First-principles data

According to r2SCAN meta-GGA, the (1 1 -3) surface of Ca2NdFeO6 (Pc) has a surface formation energy of 1.08 J m-2.
At the r2SCAN+rVV10 level, the (0 0 1) surface of ordered CdSnSb1.5P0.5 (C2) shows a surface formation energy of 0.57 J m-2.
According to r2SCAN meta-GGA, the (120) surface of Sr4V4O11 (Pm) has a surface formation energy of 1.04 J m-2.
According to r2SCAN meta-GGA, the (1 0 0) surface of Y4ZnSe3 (I4/mmm) has a surface formation energy of 0.69 J m-2.